Crystal	Case	Method	Remark	Core-level Zn 2p binding-energy shift (relative to its element's mean in the defect-free film) [eV]
InGaZnO₄ with an amorphous structure	Zn atom (with a share of the trapped electrons; neighbours O at 1.98, 2.01 and 2.04 Å; nearest metal Ga at 2.82 Å; 1.65 Å from the defect) at an O vacancy (charge 0; the missing O was bonded to 2 Ga and 1 Zn; nearest metals Ga at 1.6 Å, Zn at 1.6 Å, Ga at 1.7 Å, Zn at 3.1 Å and In at 3.3 Å)	HSE06 ΔSCF on r2SCAN geometries	not checked against measurements; a learned potential made the glass	0.15